First-principles data

| Crystal | Space group | Method | Remark | Highest zone-center phonon [cm⁻¹] |
|---|---|---|---|---|
| BaMgAgGa | R3m, #160 | PET-OMat-S (machine-learned potential) | without LO-TO splitting | 255 |
| PtGeTe | Pca2_1, #29 | DFT (PBEsol) | without LO-TO splitting | 235 |